DFT results

Crystal; Symmetry; Functional; Density of states within about 0.2 eV of the Fermi energy [states/eV per atom]; Shear modulus (VRH average) [GPa]; VRH Young's modulus [GPa]; Elastic tensor component C11 [GPa]; Elastic tensor component C12 [GPa]; Elastic tensor component C13 [GPa]
Ge3C; P-4m2; GGA-PBE; 0.116; 62.58; 153.1; 168.0; 48.37; 56.84